Computed values

HSE06 run on Ti2Fe2Ir2SnAl in P-4m2, -3% uniaxial strain along [110], other dimensions held finished: net magnetization = 0.13 μ_B/atom
HSE06+D3 run on C6H2B2Cl2Te4 in P-1, at 2 GPa finished: computed minimum direct band gap = 2.749 eV, hole effective mass m_h* harmonically averaged over directions = 1.015 m₀